Calculated properties

rearranged amorphous Si$_3$N$_4$ with NH$_2$ and NH groups, recoil ejection of Si from the surface, T = 0 K, cell area A = 1.16 nm², E$_{recoil}$ = 19.35 eV, outward and ⊥ surface, Si bound to 4 substrate N atoms, height −3.29 Å relative to the topmost atom, single trajectory
functional: r²SCAN molecular dynamics
remark: a learned potential made the glass
spin moment inside the atomic spheres of the silicon at 46.57 fs: 0.33 μ_B
spin moment inside the atomic spheres of the silicon at 58.57 fs: 0.45 μ_B
spin moment inside the atomic spheres of the silicon at 73.53 fs: 0.54 μ_B
spin moment inside the atomic spheres of the silicon at 89.9 fs: 0.55 μ_B